DFT results

NH4SnCl3 (Pnma) was studied in r²SCAN+rVV10, where its ΔEf equals -0.87 eV per atom.